Simulation summary

crystal; system; method; remark; result
zinc on the hafnium site near the interface of a-HfO2 on a-In3GaZn2O8; 2.0 Å into the amorphous HfO2 from interface 1, at a site bonded to 8 O; r2SCAN meta-GGA; "one site in one model; includes a wider rearrangement of the stack; involves a charge at which the stack's own anions bond to each other; not converged with the cell's size; the same calculation in HSE06 missed its lab check"; "Fermi level above the amorphous In3GaZn2O8 VBM at which charge states +2 and 0 have equal formation energy 0.27 eV; Fermi level above the amorphous In3GaZn2O8 VBM at which charge states 0 and -2 have equal formation energy 0.49 eV"
N on O's site near the interface of amorphous Al2O3 on amorphous In3GaZn2O8; 2.4 Å into the amorphous In3GaZn2O8 from interface 1; HSE06 hybrid DFT; "one site in one model; the glass itself may hold the carrier; this method missed its lab check"; Fermi level above the amorphous In3GaZn2O8 VBM at which charge states 0 and -1 have equal formation energy 2.14 eV